DFT results

When ZnGeP2 (C222) is calculated with HSE06, the cell length a is 5.390 Å, the b is 5.391 Å, the c-axis lattice parameter is 5.525 Å, the density ρ is 4.136 g/cm3, the average distance from each atom to its closest neighbor is 2.354 Å and the mean Ge–neighbor distance (4 nearest neighbors) is 2.354 Å. When ZnGeP2 (chalcopyrite, I-42d) is measured, the density is 4.17 g/cm³. When B4NAs3 (Amm2) is calculated with SevenNet-0 (machine-learned potential), the lowest zone-centre optic mode frequency (negative when imaginary) is -436.7 cm-1. We ran GW (G0W0 from r²SCAN) on HgZn4Se2Te3 (R3m) (+2.4% uniaxial strain along [11-20]) and found that its computed Eg is 0.62 eV. When CaPb3Te2Br4 (Pm) is calculated with r²SCAN+rVV10, the direction-averaged hole mass mh (harmonic mean) is 2.249 mₑ, the largest normal-mode wavenumber at the simulation cell's Brillouin-zone center is 194.8 cm-1 and the mixing enthalpy with respect to R-3m Pb2TeBr2 and R-3m Ca2TeBr2 is -0.929 meV atom⁻¹. We ran BLYP on InAlSb2 (P3m1) and found that its V/N is 35.5 Å3/atom. We ran PBEsol on CaFe2Si2 (I4/mmm) (-2% uniaxial strain along [100]) and found that its V/N is 14.7 Å3/atom. We ran PBEsol on Ba2GeS4 (Ama2) and found that its E_f is -1.49 eV/atom. We ran AK13 on CrAlH6 (R-3) and found that its largest local spin magnetic moment μ_spin is 3.098 Bohr magnetons. When K3AuS2 (R-3c) is calculated with SOGGA11, the computed Eg is 3.44 eV. We ran AM05 on Mn2SnS4 (Cmmm) (+1.5% shear strain between [010] and [100]) and found that its net magnetic moment μ is 0.00 μ_B/atom. When Ti2V2C3N (Cmmm) is calculated with PBEsol, the E_f is -0.93 eV/atom. When FrCdCl3 (P6_3/mmc) is calculated with rev-vdW-DF2 (remark: doubtful: it includes the strain energy of another functional's geometry), the E_f is -1.62 eV/atom. When NaIrS2 (R-3m) is calculated with CAM-B3LYP, the computed Eg is 5.03 eV. We ran evGW0@PBEsol on BeCuAgGeS4 (I-4) and found that its computed Eg^dir is 1.609 eV. We ran HISS on Y2PdSi (Amm2) and found that its computed Eg is 0.00 eV. We ran MACE-MPA-0 (machine-learned potential) on LaAgOSe (P4/nmm) (remark: without LO-TO splitting) and found that its highest optical phonon frequency at Γ is 423 cm-1.